InGa3AlAs5 [C2] (C2 ordering, 50% unlike pairs) was studied in HSEsol (remark: doubtful: it includes the strain energy of another functional's geometry), where its energy relative to the Imm2 order with 40% unlike pairs equals -1.077 meV/atom.
In2Ga2AlAs5 [C2] was studied in PBEsol, where its energy relative to the Imm2 order with 40% unlike pairs equals -0.903 meV/atom.